First-principles data

The reaction SiH3CH3(g) + H* → SiH2CH3* + H2(g) (exchange with a surface group; the two bonds swap partners) at a surface Si atom on Si(001)-(2×1):H (in-plane supercell area of 2.36 nm²) was studied in r2SCAN+rVV10 (remark: its k-points omit Γ, so the gap may be too wide), where its lowest unoccupied eigenvalue of the final-state slab (E_vac = 0, any gas-phase product removed) equals -3.34 eV.

The etch step (*O)SiF3 + CH2F2(g) → *OCH2F + SiF4(g) (CH2F2 breaking the last Si-O back bond; once the site has reacted with 2 HF) on OH-terminated amorphous SiO2 (4.1 OH nm⁻²) (four-coordinate Si site, Si-F = 1.56/1.57/1.57 Å and Si-O = 1.60 Å in the initial state, 1.60 Å bond dissociates, 1.45 nm² periodic cell) was studied in HSE06-D3(BJ)//r2SCAN+rVV10 (remark: one patch of a glass that a learned potential made; one site of one small amorphous model; the surface is metastable, as it has a lower form), where its lowest unoccupied eigenvalue of the reacted slab, referenced to the vacuum level, with no gas-phase products present equals -1.42 eV.